Computed values

the reaction Rh(hfac)(CO)2(g) + 1/2 Al(CH3)3(g) → Rh(s) + 1/2 Al(hfac)(CH3)2(g) + 1/2 Hhfac(g) + 1/4 C2H4(g) + 2 CO(g) (Hhfac: hexafluoroacetylacetone (enol), hfac: hexafluoroacetylacetonate) was studied in rev-vdW-DF2 (remark: this method missed its lab check, putting depositions too far uphill), where its electronic reaction energy equals 0.45 eV, its reaction free energy with each gas at 1 bar (200 °C) equals -0.80 eV, its reaction free energy with each gas at 1 bar (300 °C) equals -1.04 eV and its reaction free energy with each gas at 1 bar (400 °C) equals -1.28 eV.
Within DFT (r2SCAN), an O atom (bonded to 3 In and 1 Zn; 2.81 Å from the defect) (the higher in coupling of 2 such) at an O vacancy holding one H (charge +1; as H on metal; the missing O was bonded to 4 In; nearest metals In at 2.2 Å, In at 2.3 Å, In at 2.5 Å, In at 2.7 Å and Zn at 2.9 Å) in amorphous In-Zn oxide (In:Zn = 5:1) (remark: such values missed their lab check; a learned potential made the glass; the sign means little, as η is near 1) is found to have a quadrupole coupling C_Q of ¹⁷O of -1.43 MHz and a field-gradient asymmetry η of 0.93.
Al(N(CH3)2)2F adsorbed on Al/Rh-terminated RhAl(110) was studied in rev-vdW-DF2 (remark: this method missed its lab check), where its adsorption energy (negative if bound) equals -2.75 eV and its formation energy (against Al(s), CH4(g), NH3(g), HF(g) and H2(g)) equals -0.77 eV.
Within r2SCAN+rVV10, α-PbO2-type TiO2 co-doped with 1 Sr on Ti sites and 2 F on O sites in 8 formula units (energetically preferred among sampled configurations, mechanically free, P1 structure) (remark: not checked against measurements; the α-PbO2-type cell is partly reconstructed; the α-PbO2-type cell's phonons weren't tested) is found to have a shortest lattice constant of 4.912 Å, a middle lattice constant of 5.018 Å, a longest lattice constant of 5.563 Å, a volume per formula unit of 34.10 Å³ and a largest displacement from an ideal site of 1.13 Å.
Within ωB97X-D3(BJ), gaseous AlH(iPr)⁺ (singlet, cation of: hydrido(isopropyl)aluminium) is found to have a Al-H distance (center to ligand) of 1.558 Å, a Al-C distance (center to ligand) of 1.929 Å and a C-Al-H angle of 178 degrees.
Within DLPNO-CCSD(T)/CBS//B3LYP-D4 plus ωB97M-V/SMD solvation, the Si-O bond-breaking reaction in wet etching of borosilicate glass (modeled as a SiF3-OB(OH)2 cluster) by aqueous OH⁻ (associative attack at 1 molar etchant, with 3 more water molecules included explicitly) (remark: this method missed its lab check) is found to have a Gibbs energy of the product complex relative to the separated reactants (25 °C) of -81.8 kJ/mol.
A C atom (bonded to 3 H and C) of intact adsorbed BuOH on clean Ru(0001) surface (surface coverage 0.99 nm⁻²) was studied in r2SCAN+rVV10, where its shortest bond length C-H equals 1.09 Å, its longest bond length C-H equals 1.10 Å, its bond length C-C equals 1.52 Å and its height above the adsorbate-free surface's top heavy atom equals 3.4 Å.
The reaction Mo(CO)6 → MoC6O6(NH2)* (in which the surface's Si-N bond parts, with what it took from the surface in brackets) at a full inhibitor layer of benzenethiol (bound by PhSH + NH2* → C6H5S* + NH3; 3.4 per nm²), less one molecule per cell, on amorphous Si3N4 with 4.3 NH2 and 4.3 NH per nm² (1.16 nm² cell, gas at 10 Pa) was studied in transition-state theory on HSE06-D3(BJ)//r2SCAN+rVV10 (remark: not checked against measurements; its edge-sharing tetrahedra may be unusually reactive; one patch of a glass that a learned potential made; the product can fall back, so it assumes a further step that takes 1 s; the slab has a lower form; with estimated vibrations), where its log10 of the net rate per site in s⁻¹, ignoring competing reactions (150 °C) equals -13.6, its log10 of the net rate per site in s⁻¹, ignoring competing reactions (250 °C) equals -11.1 and its log10 of the net rate per site in s⁻¹, ignoring competing reactions (350 °C) equals -10.4.
Within scalar-relativistic r2SCAN, a two-atom system of uncharged Na and Cl in free space (positive sign corresponds to δ+ on Cl, lowest electronic state obtained) is found to have a dipole moment (0.125 Å apart) of 3.94 D, a dipole moment (0.15 Å apart) of 3.94 D, a dipole moment (0.2 Å apart) of 4.07 D, a dipole moment (0.25 Å apart) of 4.31 D, a dipole moment (0.3 Å apart) of 4.74 D and a dipole moment (0.35 Å apart) of -0.38 D.
bare rutile SnO2(110) with atomic O adsorbed (coverage of 0.78 nm⁻²) was studied in rev-vdW-DF2//r2SCAN+rVV10 (remark: not checked against measurements; depends on the slab's thickness), where its adsorption energy (negative if bound) equals -2.60 eV and its adsorption energy (against half a free O2 molecule) equals 0.48 eV.
Within r2SCAN-D4/SMD//B3LYP-D4, the aqueous cleavage of the Zn-O bond of Zn(OH)(H2O)2-OIn(OH)2(H2O) (a cluster model of an oxide of In, Ga, Zn or Sn, such as IGZO or ITO) by water (+3 explicit H2O, pure H2O, hydrolysis) (remark: this method missed its lab check; the change with temperature is unreliable; the metal has fewer neighbors than in many solids, so may react far more easily than its film; the metal may hold too few waters; ωB97M-V's barriers on metals are below measured ones; forms with a further bridge, which can be much lower, were left out) is found to have a log10 of the Eyring rate per bond in s⁻¹ (80 °C, in pure water) of 7.5 and a log10 of the Eyring rate per bond in s⁻¹ (160 °C, in pure water) of 7.4.
Within hybrid DFT (HSE06), Li in an interstitial position in cubic InAs in F-43m (atoms exchanged with reservoirs of the pure elements) (remark: a lower state may be missing; not checked against measurements) is found to have a formation energy with Fermi level in mid gap of -1.16 eV, a most stable charge with Fermi level in mid gap of 1 e and a formation energy with Fermi level at valence band top (charge +1) of -1.38 eV.
Within r2SCAN + spin-orbit coupling, CaPd2Ge2 in I4/mmm (r2SCAN structure) is found to have a ballistic conductance per area (across the (001) plane) of 0.619 ×10¹⁵ S/m², a ballistic conductance per area (across the (100) plane) of 0.669 ×10¹⁵ S/m², a ballistic conductance per area (across the (110) plane) of 0.659 ×10¹⁵ S/m², a ballistic conductance per area (across the (101) plane) of 0.676 ×10¹⁵ S/m² and a ballistic conductance per area (across the (111) plane) of 0.673 ×10¹⁵ S/m².
A Mo atom (bonded to 1 Si at 2.38 Å and 10 Mo at 2.58 to 3.12 Å; in the electrode's outer plane) in a stack of a-SiO2 between two Mo(110) contacts (1.8 extra O/nm²) was studied in r2SCAN ΔSCF (remark: atoms' shifts narrowly missed their lab check; one small model of the interface; the stack has a lower, rebuilt form), where its core-level Mo 3d5/2 binding energy (from the Fermi level, calibrated to one measured line) equals 227.70 eV and its core-level Mo 3d binding-energy shift (relative to the mean line inside the electrode) equals -0.37 eV.
Within transition-state theory on ωB97M-V//r2SCAN+rVV10, the reaction [C4H10O3P]* + Ru(tmm)(CO)3 → [C4H10O3P]Ru(tmm)(CO)2* + CO (Ru(tmm)(CO)3 = tricarbonyl(trimethylenemethane)ruthenium) at a full inhibitor layer of butylphosphonic acid (bound by BuPO3H2 + OH* → PC4H10O3* + H2O; 0.7 per nm²) on methylated amorphous SiO2 (a model of SiOCH), with 2.8 Si-CH3 and 1.4 OH per nm² (1.45 nm² cell, gas at 10 Pa) (remark: not checked against measurements; an unconfirmed saddle; one patch of a glass that a learned potential made; the slab may have a lower form; with estimated vibrations) is found to have a log10 of the net rate per site in s⁻¹, ignoring competing reactions (150 °C) of -16.4, a log10 of the net rate per site in s⁻¹, ignoring competing reactions (250 °C) of -13.4 and a log10 of the net rate per site in s⁻¹, ignoring competing reactions (350 °C) of -11.3.
Within r2SCAN+rVV10, K adatom on a free-standing 1T-HfS2 monolayer with a nearest-neighbour S divacancy across the layer, one vacancy in the top and one in the bottom face (remark: this method missed its lab check) is found to have a binding energy (at its deepest site, against the free atom, positive if bound) of 2.58 eV, an energy relative to the free atom (at the transition state for passing through) of 0.40 eV, an energy relative to bulk K (at its deepest site) of -1.66 eV, an energy relative to bulk K (at the transition state for passing through) of 1.32 eV, an energy relative to an adatom on the pristine sheet (at its deepest site) of 0.22 eV and an energy relative to an adatom on the pristine sheet (at the transition state for passing through) of 3.20 eV.
Within ωB97X-D3(BJ), gas-phase ligand exchange between NbF5 and BCl3 to form NbClF4 and BCl2F is found to have a Nb-Cl distance (new bond in the first product) of 2.25 Å, a Nb-Cl Mayer bond order (new bond in the first product) of 1.12, a Hirshfeld charge on the Nb in the first product of 1.06 e, a B-F distance (new bond in the second product) of 1.32 Å, a B-F Mayer bond order (new bond in the second product) of 1.27 and a Hirshfeld charge on the B in the second product of 0.25 e.
A C atom (bonded to H, C and S, and to Ni of the surface) of intact adsorbed thiophene on clean (010) face of orthorhombic NiSi (Pnma, shortest axis b) (surface coverage 0.89 nm⁻²) was studied in RPBE ΔSCF on r2SCAN+rVV10 geometries (remark: its lab check passed, but had no case like this; the thin slab distorts; the surface is metastable, as it has a lower form), where its core-level C 1s binding energy (from the Fermi level, calibrated to one measured line) equals 284.87 eV.
Within ωB97M-V//ωB97X-D3(BJ), gaseous CH3CHP(O)(OH)2 (remark: not checked against measurements) is found to have an adiabatic electron affinity of 1.56 eV.
Within DFT-PBEsol, oxygen vacancy in TiN(001)/a-SiO2/TiN(001) stack with 1.7 extra O atoms per nm² (2.0 Å from the outermost atomic plane of the electrode at interface 1, coordinated by 2 Si and 1 Ti, 8.6×10¹³ cm⁻²) (remark: one site in one model) is found to have a number of Bader electrons that the electrode gains from the defect of 0.05.
MeCp adsorbed on Si-terminated ZrSi2(021) (axes c < a < b) was studied in rev-vdW-DF2, where its shortest bond from adsorbate C to surface Zr equals 2.80 Å, its shortest bond from adsorbate C to surface Si equals 1.98 Å and its longest C-C bond length within the adsorbate equals 1.49 Å.
Within scalar-relativistic Hartree-Fock, an isolated pair of neutral H and Ar atoms (lowest electronic state found, relative to the separate atoms) (remark: not checked against measurements) is found to have an interaction energy (0.25 Å apart) of 314.4 eV, an interaction energy (0.3 Å apart) of 225.4 eV, an interaction energy (0.35 Å apart) of 166.1 eV, an interaction energy (0.4 Å apart) of 123.8 eV, an interaction energy (0.45 Å apart) of 92.91 eV and an interaction energy (0.5 Å apart) of 70.05 eV.
Within r2SCAN+rVV10, Zr(NMe2)4 adsorbed on TiN(111), with a full layer of O in the places of the next N (0.68 intact molecules per nm²) (remark: partly dissociated, with a bond stretched by over 18%; an idealized termination; at best metastable, as a reacted form is lower in r2SCAN+rVV10; a bond of the surface opens) is found to have a shortest bond from adsorbate Zr to surface O of 2.17 Å, a shortest bond from adsorbate N to surface Ti of 1.97 Å, a largest change in Zr-N bond length on adsorption of 0.483 Å, a largest change in C-N bond length on adsorption of 0.032 Å and a largest change in C-H bond length on adsorption of -0.012 Å.
The reaction O-H* + O-Ti(OiPr)3* → (O)2Ti(OiPr)2* + iPrOH (later ligand exchange; following O-H* + Ti(OiPr)4 → O-Ti(OiPr)3* + iPrOH; the grafted Ti is bonded to one O and one OH of the surface) on OH-covered a-InGaZnO4 with 6.9 OH nm⁻² (1.16 nm² supercell) was studied in r2SCAN+rVV10 (remark: one patch of a glass that a learned potential made), where its zero-point correction to the activation barrier equals -0.04 eV and its zero-point correction to the reaction energy (to the separated products) equals -0.02 eV.
Within r2SCAN+rVV10, SiCl4 on the pristine SrO-terminated (001) surface of tetragonal SrTiO3 (0.83 intact molecules per nm²) (remark: the real surface's reconstruction is left out; a bond of the surface opens) is found to have a shortest bond from adsorbate Cl to surface Sr of 2.97 Å, a shortest bond from adsorbate Si to surface O of 1.60 Å and a largest change in Si-Cl bond length on adsorption of 0.192 Å.
the gas-phase reaction ZrCpMe3 → ZrCpMe2 + Me was studied in a collision-limit estimate on CCSD(T)//PBE0-D3(BJ) (remark: not checked against measurements), where its log10 of an upper bound on the high-pressure rate constant in s⁻¹ (200 °C) equals -15.2, its log10 of an upper bound on the high-pressure rate constant in s⁻¹ (300 °C) equals -9.4 and its log10 of an upper bound on the high-pressure rate constant in s⁻¹ (400 °C) equals -5.4.
An O atom (bonded to 2 In and 1 Ga; 3.80 Å from the defect) at interstitial H (charge -1; as H on metal; nearest metals Ga at 1.5 Å, Ga at 2.5 Å, In at 2.6 Å, In at 3.0 Å and In at 3.1 Å) in amorphous In-Ga-Zn-O (In:Ga:Zn = 2:2:1) was studied in LAK on r2SCAN geometries (remark: such values missed their lab check; a learned potential made the glass; usually not the lowest form at this charge; includes a lasting rearrangement of the glass), where its quadrupole coupling C_Q of ¹⁷O equals 4.37 MHz.
Within r2SCAN-D4//ωB97X-D3(BJ), the gas-phase dissociative electron attachment e⁻ + AsH2(OtBu) → AsH2 + OtBu⁻ (remark: not checked against measurements) is found to have a thermochemical threshold energy at 0 K of 0.87 eV.
Randomly distributed substitutional Al on Ti sites in hexagonal Ti in P63/mmc (concentration of 12.0 per 100 host sites) was studied in LDA on PBEsol geometries, where its density of states at the Fermi level equals 0.98 states/(eV atom).
Within DFT (r2SCAN), Si migration by the interstitial mechanism in CuAu-I ordered InGaAs2 in P-4m2 (an ordered alloy, path: the lowest for long-range travel within one plane, charge +2) (remark: a rival form or path lies close; not checked against measurements) is found to have a migration volume (positive if pressure raises the barrier) of 5.7 Å³, a slope of the migration barrier with tensile biaxial strain in the (001) plane of -91 meV/%, a slope of the migration barrier with tensile strain under uniaxial stress along [100] of the tetragonal cell (minimum over orientations) of -103 meV/% and a slope of the migration barrier with tensile strain under uniaxial stress along [100] of the tetragonal cell (maximum over orientations) of 13 meV/%.
the aqueous cleavage of the Sc-O bond of ScF2(H2O)-OSc(OH)2(H2O) (a cluster model of Sc2O3) by HF (3 further explicit waters, etchant at 1 mol/L, a path on which the metal first binds the new group) was studied in ωB97M-V/SMD//B3LYP-D4 (remark: this method missed its lab check; rough, as its top isn't a saddle; the metal has fewer neighbors than in many solids, so may react far more easily than its film; the metal may hold too few waters; ωB97M-V's barriers on metals are below measured ones; forms with a further bridge, which can be much lower, were left out), where its gas-phase electronic part of the Gibbs energy barrier at 25 °C equals 90.3 kJ/mol, its continuum solvation part of the Gibbs energy barrier at 25 °C equals -42.3 kJ/mol, its zero-point part of the Gibbs energy barrier at 25 °C equals 1.8 kJ/mol, its thermal enthalpy part of the Gibbs energy barrier at 25 °C equals -3.4 kJ/mol and its entropic (-TΔS) part of the Gibbs energy barrier at 25 °C equals 6.5 kJ/mol.
Within ωB97M-V//ωB97X-D3(BJ), the loss of Cl⁻ from Mg(CF3)Cl on gas-phase electron attachment to leave neutral Mg(CF3) (remark: not checked against measurements) is found to have a thermochemical threshold energy at 0 K of 1.20 eV.